Calculated properties

1. baddeleyite-type HfO2, substitutional Y impurity at the Hf site paired with an O vacancy (Y_Hf–V_O), 3-fold Hf-coordinated O site, mean distance 2.08 Å, total magnetic moment 0 μB for q = -1 and 1 μB for q = -2: DD-r²SCAN (remark: the pair isn't bound at some charges; from an extrapolated curve; such barriers missed their lab check, and real ones can be far lower) classical capture barrier from the configuration-coordinate curves (electron capture at charge -1) 0.03 eV, Marcus capture barrier (electron capture at charge -1) 0.03 eV